Compound  Space group  System  Theory  Remark  Result
diffusion of the interstitial N in bulk tetragonal MoSi2  -  -  RPBE  the same calculation in r2SCAN missed its lab check  migration barrier 0.87 eV
F on O's site in amorphous In-Zn oxide (In:Zn = 2:1)  -  at an O site originally bonded to In at 2.05 Å, In at 2.11 Å, In at 2.13 Å  DD-PBE0  a learned potential made the glass; not checked against measurements; one site in one model; includes a lasting rearrangement of the glass  Fermi level, counted upwards from the conduction band minimum, at which the ion takes two electrons and parts into a neutral O vacancy and a distant ion (charge +1) 0.50 eV
the reaction TiI4* + Al* → TiI3* + AlI* on Al-terminated γ-TiAl(110) precovered with 17.5 Al per nm²  -  1.37 nm² cell  rev-vdW-DF2  this method missed its lab check on clean surfaces' barriers; an adsorbed state may be short-lived; it may split as it lands  activation barrier from the separately adsorbed reactants 0.20 eV
a single Au adatom on Al(111) under 1.5% of biaxial compression  -  -  transition-state theory on r2SCAN+rVV10  not checked against measurements; only a scale, as the barrier is under 3 kT  rate per path of hopping in the easiest direction (250 °C) 8e+10 s⁻¹; rate per path of hopping in the easiest direction (400 °C) 1.5e+11 s⁻¹
CH3C(CH)OH* → CH3C(CH)O* + H* on η2-CuAl(001) (Al/Cu-terminated, axis convention b < c < a)  -  -  rev-vdW-DF2  -  O-H distance in the transition state (breaking bond) 1.31 Å; magnitude of the transition state's imaginary frequency (rigid slab) 1349 cm-1; net Bader charge on the adsorbate in the transition state -1.51 e; zero-point correction to the forward barrier -0.18 eV
ZnInGaO4  R3m, rhombohedral  Ag_{Zn} center, modeled as ordered, net charge +1 per defect, ignoring phonon scattering by free carriers, mean over all directions  PBEsol (partly with r2SCAN force constants) + T-matrix and Boltzmann transport  the same calculation in r2SCAN missed its lab check on dopants that give free carriers; the defect's scattering is probably a little low; the real, disordered material conducts heat much less well  lattice thermal conductivity at 300 K (1e17 defects/cm³) 22.7 W/(m K); lattice thermal conductivity at 300 K (1e18 defects/cm³) 22.6 W/(m K); lattice thermal conductivity at 300 K (1e19 defects/cm³) 21.6 W/(m K); lattice thermal conductivity at 300 K (1e20 defects/cm³) 17.6 W/(m K); lattice thermal conductivity at 300 K (1e21 defects/cm³) 10.4 W/(m K)
Ta2C  P-3m1, trigonal  vacancy-assisted calcium migration, occupying the Ta lattice site, associated with a missing Ta atom  DFT (r2SCAN)  -  magnetic moment of Ca (in the lowest state) 0 μB; relaxation volume (in the lowest state) 3.5 Å³; shortest Ca-C distance (in the lowest state) 2.41 Å; shortest Ca-Ta distance (in the lowest state) 2.96 Å
Co(CO)4* → Co(CO)3* + CO* over CoSi(100) terminated by Co and Si, CH3 precoverage 5.1 nm⁻²  -  1.17 nm² of surface per periodic cell  rev-vdW-DF2  this method missed its lab check on clean surfaces' barriers; the barrier may be too low, as DFT didn't follow the whole path; no saddle was found on the path  energy of the proposed path's top relative to the gas-phase reactant -2.23 eV
ZnSe  F-43m, cubic  under uniaxial tension along [110], all other stress components relaxed  DFT (r2SCAN)  -  transverse strain (perpendicular to the load and to [001], at 1% tensile strain) 0.0 %; transverse strain (perpendicular to the load and to [001], at 2.5% tensile strain) 0.0 %; transverse strain (perpendicular to the load and to [001], at 5% tensile strain) 0.1 %; transverse strain (perpendicular to the load and to [001], at 7.5% tensile strain) 0.2 %; transverse strain (perpendicular to the load and to [001], at 10% tensile strain) 0.3 %; transverse strain (perpendicular to the load and to [001], at 12.5% tensile strain) 0.6 %
wet-etch reaction in which aqueous H2F3⁻ cleaves the Si-O bond of Si(OH)3-OPO(OH)2 (a molecular model of phosphosilicate glass)  -  3 additional explicit water molecules, 1 M etchant, associative pathway, not the lowest path found  r2SCAN-D4/SMD//B3LYP-D4  this method missed its lab check  Gibbs energy barrier at 25 °C (largest rise from the reactants or any minimum reached first) 42.6 kJ/mol
HCO(ads) on Ru(10-15) with an initial acetylacetonate coverage of 1.8 per nm²  -  1.69 nm² cell, acac: acetylacetonate  optB88-vdW//rev-vdW-DF2  the same calculation in rev-vdW-DF2 missed its lab check on clean surfaces; the clean surface's cell may differ in width  change in adsorption energy from the clean surface (positive if weaker) -0.11 eV
surface obtained by adding 0.8 HF units per nm² to clean Ge(100) with p(2×2) dimer buckling  -  recoil ejection of H from the surface, outward normal impulse on the hydrogen atom, bound to 1 surface germanium atom and recessed 0.14 Å from the highest atom, 1.28 nm² simulation cell at 0 K  DFT (r2SCAN)  this method missed its lab check on differences between elements' cohesive energies  frozen-atom removal energy (to take neutral H far away with every atom frozen) 3.13 eV